Calculated properties

r2SCAN meta-GGA gives cristobalite-like BO₄P a D_calc of 2.79 g/cm3, an energy above the lowest-energy combination of other phases of -180 meV/atom and a cohesive energy Ec of 5.94 eV atom⁻¹. Measurements on BO4P (I-4) find a density of 2.81 g/cm³. PBE0, of the electrons alone, at long wavelengths predicts that O₂Sr [I4/mmm, no. 139] has a birefringence Δn of 0.075 and an optical refractive index of 1.723. r2SCAN+rVV10 gives the (112̄0) face of Sb₄Se₅Te [R3m, no. 160] a surface energy σ of 0.47 J/m^2. r2SCAN+rVV10 gives CoNi₂Pt₂ [C2/m, no. 12] a volume per atom of 12.6 Å³ per atom. r2SCAN meta-GGA gives FN₂Ti₂ [I4/mmm, no. 139] a hyperbolic window width ΔE of 0.00 eV, a chroma C* of 5, a L* colour parameter of 48, an a* value of 5, a CIE 1976 colour parameter b* of -3 and a minimum plasma energy over polarizations of 2.70 eV. rev-vdW-DF2 predicts that Bi₂Br₂IPTe₃ [Cm, no. 8] has a volume per atom of 34.1 Å³ per atom. r2SCAN+rVV10 predicts that GaNaP₂Sn [P6₃mc, no. 186] has a D_calc of 4.01 g/cm3, an energy above the lowest-energy combination of other phases of 13 meV/atom and a cohesive energy Ec of 3.37 eV atom⁻¹. r2SCAN+rVV10 gives Al2GeSiTe2 [R3m] a net spin moment of 0.00 μB/atom. r2SCAN meta-GGA gives Ni3MnO7 [P-1] a D_calc of 5.76 g/cm3, an energy above the lowest-energy combination of other phases of 69 meV/atom, a cohesive energy Ec of 4.58 eV atom⁻¹ and a total DOS at the Fermi energy of 0.21 per eV per atom. r2SCAN meta-GGA predicts that As₄Fe₆O₁₅ [P1̄, no. 2] has a D_calc of 3.96 g/cm3, an energy above the lowest-energy combination of other phases of 47 meV/atom and a cohesive energy Ec of 4.76 eV atom⁻¹. r2SCAN meta-GGA predicts that BCo₂Ni [Pnma, no. 62] has a volume per atom of 9.3 Å³ per atom. HSE06+D3 gives F₁₂S₂Si [Pnnm, no. 58] a heat of formation of -2.24 eV atom⁻¹. r2SCAN meta-GGA predicts that Au₅InSi [P4/mmm, no. 123] has a rigidity modulus of 26 GPa and an E-modulus of 72 GPa. PBEsol, with the gap widened to HSE06's gives AlGe₄In₃Li₄ [P4̄3m, no. 215] (carriers: holes) an ε∞ (scissor-corrected to the HSE06 gap) of 20.7 and a total (electronic + ionic) dielectric constant with the gap shifted to that of HSE06 of 26.0. r2SCAN meta-GGA gives CaMoO₆SrV [Pc, no. 7] a calculated lowest direct bandgap of 0.35 eV. DFT (PBEsol) gives MnBeB3 [P2/m] a rigidity modulus of 194 GPa and an E-modulus of 458 GPa. phonons at Γ and the response to a field (r2SCAN+rVV10) gives AlSe₂Te₄Y₃ [Cmc2₁, no. 36] (temperature: 900, bands: hse06, carriers: holes, doping: 19) a static dielectric constant used in AMSET of 13.4 and an effective polar phonon frequency in energy units of 26 meV. DFT (PBEsol) gives C₂HfN₄ [Fddd, no. 70] a D_calc of 5.94 g/cm3 and an energy above the lowest-energy combination of other phases of 79 meV/atom. HSE06 hybrid DFT predicts that O₄Rh₂Sr [Pnma, no. 62] has a calculated lowest direct bandgap of 2.48 eV. r2SCAN meta-GGA gives the (310) face of CaLa₃Te₄ [Pm3̄m, no. 221] a surface energy σ of 0.59 J/m^2. r2SCAN+rVV10 predicts that FeAlO2(OH)2 [Pmn21] has a heat of formation of -1.98 eV atom⁻¹. r2SCAN meta-GGA predicts that AlBiO₆Te [P6̄c2, no. 188] has a D_calc of 6.78 g/cm3 and a cohesive energy Ec of 4.62 eV atom⁻¹. Boltzmann equation in the hybrid HSE06 predicts that O₂SeY₂ [P3̄m1, no. 164] (temperature: 300) has an average lattice thermal conductivity at 300 K from the Boltzmann transport equation (HSE06) of 14.12 W/m-K, a lattice thermal conductivity along the least conductive direction at 300 K (BTE, HSE06) of 12.86 W/m-K, a ratio of maximum to minimum directional lattice thermal conductivity at 300 K from the Boltzmann transport equation with HSE06 of 1.15, an average fractional linewidth Γ/ω at T = 300 K from the HSE06 phonon BTE of 1.22 % and an off-diagonal fraction κOD/κL at 300 K from phonon Boltzmann transport at the HSE06 level of 0.95 %. r2SCAN meta-GGA gives GaGeNi₂ [Fm3̄m, no. 225] a heat of formation of -0.17 eV atom⁻¹.